formula & case & functional & remark & result \\
\hline
a-InZnO (In:Zn = 1:3) & In atom (bonded to 5 O; 3.64 Å from the defect) at an O vacancy holding one H (charge -1; as H on metal; the missing O was bonded to 1 In and 3 Zn; nearest metals In at 1.7 Å, Zn at 1.9 Å, Zn at 2.0 Å, Zn at 2.2 Å and Zn at 3.1 Å) & r2SCAN & not checked against measurements; a learned potential made the glass; it may ionize in a larger cell; metals trap two of the electrons, and in HSE06 such forms are almost never as stable as charge +1; without the cell's charged background, about 0.2 eV higher per unit of positive charge; with the core hole its sign may differ & initial-state contribution to the In 1s binding energy shift from the average over In atoms in the defect-free film 0.14 eV; In 1s binding energy shift in the initial-state approximation, relative to the same atom without the defect 0.02 eV \\
am-InGaZnO4 & In atom (bonded to 5 O; 3.75 Å from the defect) at interstitial H (charge -1; as H on metal; nearest metals In at 1.8 Å, In at 2.2 Å, Zn at 2.4 Å, Ga at 3.1 Å and Ga at 3.3 Å) & r2SCAN & not checked against measurements; a learned potential made the glass; usually not the lowest form at this charge; includes a lasting rearrangement of the glass; without the cell's charged background, about 0.2 eV higher per unit of positive charge; with the core hole its sign may differ & initial-state contribution to the In 1s binding energy shift from the average over In atoms in the defect-free film -0.12 eV; In 1s binding energy shift in the initial-state approximation, relative to the same atom without the defect 0.08 eV \\
amorphous In-Ga-Zn oxide (In:Ga:Zn = 3:1:1) & In atom (bonded to 5 O; 3.57 Å from the defect) at interstitial H (charge -1; as H on metal; nearest metals Ga at 1.8 Å, In at 1.9 Å, Zn at 3.0 Å, In at 3.4 Å and In at 3.4 Å) & r2SCAN & not checked against measurements; a learned potential made the glass; usually not the lowest form at this charge; without the cell's charged background, about 0.2 eV higher per unit of positive charge; with the core hole its sign may differ & initial-state contribution to the In 1s binding energy shift from the average over In atoms in the defect-free film -0.05 eV; In 1s binding energy shift in the initial-state approximation, relative to the same atom without the defect -0.04 eV \\
amorphous In-Ga-Zn-O (In:Ga:Zn = 2:1:3) & In atom (neighbours O at 2.09, 2.14, 2.18, 2.19, 2.20 and 2.39 Å; nearest metal Zn at 2.95 Å), quenched structure 5, no defects & r2SCAN & not checked against measurements; a learned potential made the glass & initial-state contribution to the In 1s binding energy shift from the average over In atoms in the defect-free film -0.05 eV \\
a-InGaO (In:Ga = 2:1) & In atom (bonded to 6 O; 3.49 Å from the defect) at an O vacancy holding one H (charge -1; as H on metal; the missing O was bonded to 4 In; nearest metals In at 2.1 Å, In at 2.2 Å, In at 2.3 Å, In at 2.4 Å and Ga at 2.7 Å) & r2SCAN & not checked against measurements; a learned potential made the glass; it may ionize in a larger cell; metals trap two of the electrons, and in HSE06 such forms are almost never as stable as charge +1; without the cell's charged background, about 0.2 eV higher per unit of positive charge; with the core hole its sign may differ & initial-state contribution to the In 1s binding energy shift from the average over In atoms in the defect-free film -0.21 eV; In 1s binding energy shift in the initial-state approximation, relative to the same atom without the defect 0.07 eV \\
amorphous In-Ga-Zn-O (In:Ga:Zn = 5:1:6) & In atom (bonded to 6 O; 3.80 Å from the defect) at an O vacancy with one H 3.2 Å away (charge -1; as H on metal; the missing O was bonded to 1 In, 1 Ga and 1 Zn; the metals nearest to the vacant site are In at 1.7 Å, In at 2.0 Å, In at 2.3 Å, Zn at 2.3 Å and Zn at 3.7 Å) & r2SCAN & not checked against measurements; a learned potential made the glass; the structure isn't a minimum in HSE06; metals trap two of the electrons, and in HSE06 such forms are almost never as stable as charge +1; without the cell's charged background, about 0.2 eV higher per unit of positive charge; with the core hole its sign may differ & initial-state contribution to the In 1s binding energy shift from the average over In atoms in the defect-free film -0.32 eV; In 1s binding energy shift in the initial-state approximation, relative to the same atom without the defect 0.03 eV \\
a-InZnO (In:Zn = 2:1) & In atom (with a share of the trapped electrons; neighbours O at 2.18, 2.21, 2.24 and 2.31 Å; nearest metal In at 2.81 Å; 2.14 Å from the defect) at an O vacancy holding one H (charge -1; as H on metal; the missing O was bonded to 3 In and 1 Zn; nearest metals In at 1.9 Å, In at 2.1 Å, In at 2.6 Å, Zn at 2.7 Å and In at 2.9 Å) & r2SCAN & not checked against measurements; a learned potential made the glass; it may ionize in a larger cell; metals trap two of the electrons, and in HSE06 such forms are almost never as stable as charge +1; without the cell's charged background, about 0.2 eV higher per unit of positive charge; with the core hole its sign may differ & initial-state contribution to the In 1s binding energy shift from the average over In atoms in the defect-free film 0.48 eV; In 1s binding energy shift in the initial-state approximation, relative to the same atom without the defect 0.12 eV \\
amorphous In-Ga oxide (In:Ga = 1:2) & In atom (bonded to 6 O; 3.97 Å from the defect) at an O vacancy holding two H (charge +2; as one H on metal and a hydroxyl; the missing O was bonded to 3 Ga; nearest metals Ga at 1.8 Å, Ga at 2.3 Å, Ga at 2.7 Å, Ga at 3.0 Å and Ga at 3.0 Å) & r2SCAN & not checked against measurements; a learned potential made the glass; without the cell's charged background, about 0.2 eV higher per unit of positive charge; with the core hole its sign may differ & initial-state contribution to the In 1s binding energy shift from the average over In atoms in the defect-free film -0.46 eV; In 1s binding energy shift in the initial-state approximation, relative to the same atom without the defect 0.08 eV \\
amorphous In-Ga-Zn-O (In:Ga:Zn = 2:3:1) & In atom (bonded to 5 O; to 7 O without the defect; 3.70 Å from the defect) at an O vacancy (charge +2; the missing O was bonded to 1 In, 2 Ga and 1 Zn; nearest metals In at 2.0 Å, Ga at 2.0 Å, Zn at 2.2 Å, Ga at 2.4 Å and Ga at 3.4 Å) & r2SCAN & not checked against measurements; a learned potential made the glass; includes a lasting rearrangement of the glass; without the cell's charged background, about 0.2 eV higher per unit of positive charge; with the core hole its sign may differ & initial-state contribution to the In 1s binding energy shift from the average over In atoms in the defect-free film 0.23 eV; In 1s binding energy shift in the initial-state approximation, relative to the same atom without the defect 0.32 eV \\
a-InZnO (In:Zn = 5:1) & In atom (with a share of the trapped electrons; neighbours O at 2.11, 2.17, 2.24, 2.26 and 2.34 Å; nearest metal In at 2.91 Å; 2.42 Å from the defect) at an O vacancy holding one H (charge -1; as H on metal; the missing O was bonded to 4 In; nearest metals In at 2.0 Å, In at 2.2 Å, In at 2.3 Å, In at 2.4 Å and Zn at 3.3 Å) & r2SCAN & not checked against measurements; a learned potential made the glass; it may ionize in a larger cell; metals trap two of the electrons, and in HSE06 such forms are almost never as stable as charge +1; without the cell's charged background, about 0.2 eV higher per unit of positive charge; with the core hole its sign may differ & initial-state contribution to the In 1s binding energy shift from the average over In atoms in the defect-free film 0.06 eV; In 1s binding energy shift in the initial-state approximation, relative to the same atom without the defect 0.06 eV \\
a-InGaO (In:Ga = 1:1) & In atom (with a share of the trapped electrons; neighbours O at 2.15, 2.17, 2.18 and 2.23 Å; nearest metal In at 2.96 Å; 3.28 Å from the defect) at interstitial H (charge -1; as a hydroxyl; nearest metals Ga at 2.4 Å, In at 2.5 Å, In at 2.6 Å, Ga at 3.1 Å and In at 3.2 Å) & r2SCAN & not checked against measurements; a learned potential made the glass; metals trap two of the electrons, and in HSE06 such forms are almost never as stable as charge +1; includes a lasting rearrangement of the glass; without the cell's charged background, about 0.2 eV higher per unit of positive charge; with the core hole its sign may differ & initial-state contribution to the In 1s binding energy shift from the average over In atoms in the defect-free film 0.61 eV; In 1s binding energy shift in the initial-state approximation, relative to the same atom without the defect 0.34 eV \\
amorphous In-Ga-Zn-O (In:Ga:Zn = 3:1:2) & In atom (bonded to 5 O; 3.90 Å from the defect) at an O vacancy holding two H (charge +2; as one H on metal and a hydroxyl; the missing O was bonded to 4 In; nearest metals In at 2.1 Å, In at 2.3 Å, In at 2.3 Å, In at 2.6 Å and Ga at 3.5 Å) & r2SCAN & not checked against measurements; a learned potential made the glass; without the cell's charged background, about 0.2 eV higher per unit of positive charge; with the core hole its sign may differ & initial-state contribution to the In 1s binding energy shift from the average over In atoms in the defect-free film 0.16 eV; In 1s binding energy shift in the initial-state approximation, relative to the same atom without the defect 0.09 eV \\